Calculated properties

1. adsorbate-free C54-TiSi2(001) with respect to amorphous SiO2 with 4.1 surface OH groups/nm², initial uptake of tricarbonyl(trimethylenemethane)ruthenium after the inhibitor butanal (100 Pa; a layer with a one-molecule gap in each cell wherever it stays), p_precursor = 10 Pa: transition-state theory on optB88-vdW//r²SCAN+rVV10 (no better than guessing on published processes) (remark: r2SCAN+rVV10 missed its lab check on sticking probabilities; first steps on ideal surfaces, not a film's selectivity; one patch of a glass that a learned potential made; the reference surface relaxed to a lower form; the slab has a lower form; this approach missed its lab check on selectivity; uptake on TiSi2(001) may be too low) base-10 logarithm of the TiSi2(001)-to-SiO2 uptake rate ratio at 150 °C -12.4